diamond cubic Si (space group Fd-3m), C on Si's site next to Sb on Si's site, net spin 0 μB at charge +1 and 1 μB at charge 0 by DD-r²SCAN (remark: the pair isn't bound at some charges; from an extrapolated curve; such values missed their lab check) -> reorganisation energy λ for q = 0, starting at the q = +1 equilibrium geometry 0.22 eV, dimensionless Huang–Rhys coupling constant S for the defect relaxing in charge state 0 from its charge +1 geometry 11